{"formula": "Ta4VC5", "sg": "I4/mmm, No. 139", "case": "+3% [100] uniaxial strain, lateral dimensions fixed", "xc": "PBE", "density of electronic states g(E) within roughly 0.2 eV on either side of the Fermi level [states/eV per atom]": 0.436, "energy relative to the unstrained structure [meV per atom]": 16.93, "uniaxial stress σ (positive in tension) [GPa]": 16.21}
{"formula": "B2 titanium monoaluminide", "xc": "PBE", "density of electronic states g(E) within roughly 0.2 eV on either side of the Fermi level [states/eV per atom]": 1.193, "Fermi-surface average of v_F [10⁵ m/s]": 2.672, "energy difference ΔE with respect to the P-6m2 phase [meV per atom]": -13.38}
{"formula": "CoPd3GeSi3", "sg": "Pm", "xc": "LDA", "density of electronic states g(E) within roughly 0.2 eV on either side of the Fermi level [states/eV per atom]": 0.279}
{"formula": "WMoN", "sg": "R3m", "case": "on the lattice of TaMoN", "xc": "PW91", "density of electronic states g(E) within roughly 0.2 eV on either side of the Fermi level [states/eV per atom]": 0.607, "Fermi-surface average of v_F [10⁵ m/s]": 3.698}